DFT results

WMoSe4, atomically thin sheet, +1.5% uniaxial strain in its plane, at right angles to a shortest lattice vector | GFN1-xTB (tight binding) | lowest q = 0 optical phonon frequency ν_opt (minus sign if imaginary): 87.83 1/cm
GeSi2N4 (Imma), +1.6% biaxial strain in the (001) plane, other dimensions held | PBE | lowest q = 0 optical phonon frequency ν_opt (minus sign if imaginary): 166.4 1/cm